Within DFT-PBEsol, Ni₄SiPd₃ [Pm] (spins ferromagnetic) is found to have an average DOS within approximately ±0.2 eV of the Fermi level of 1.270 states/eV per atom, a degree of spin polarisation around E_F of -27.37 % and a maximum atom-resolved spin moment of 0.224 μB.
Within DFT-PBE, the titanium chromium aluminum carbide TiCrAlC [P-3m1] (-2% biaxial strain in the (0001) plane) is found to have an average DOS within approximately ±0.2 eV of the Fermi level of 0.498 states/eV per atom, an E_strained − E_unstrained of 10.69 meV/atom and an average in-plane stress (tensile positive) of -6.940 GPa.
Within DFT-PBEsol, anti-NiAs-type niobium mononitride (at 10 GPa) is found to have an average DOS within approximately ±0.2 eV of the Fermi level of 0.194 states/eV per atom and an average Fermi velocity of 4.964 10⁵ m/s.
silver bismuthate [R-3] was studied in PBE+D3 (remark: doubtful), where its average DOS within approximately ±0.2 eV of the Fermi level equals 0.230 states/eV per atom.